DFT results

formula & case & theory & remark & energy of the final state relative to the neutral passivated site alone [eV] \\
\hline
a Si dangling bond (backed by three C) near the interface of SiO2 on the polar faces of 4H-SiC & 0.8 Å into the 4H-SiC from interface 1, the Si face, (0001), of 4H-SiC against SiO2, total charge 0, reaction: Si-H → bare Si + H in a nearby bond & HISS & one path at one site in one model; the bonds that change differ from those named; an end point may not be fully relaxed; the path dips below its end; the same calculation in HSE06 missed its lab check & 2.3 \\
twofold-coordinated N with a dangling bond (bonded to two Si) near the Si$_{2}$N$_{2}$O/Si(001) interface & 0.9 Å into the amorphous Si2N2O from interface 1, total charge 0, reaction: N-H → bare N + H in a nearby bond & HSE & one path at one site in one model; the atom ends bonded to another, not bare; the bonds that change differ from those named; not checked against measurements & 0.86 \\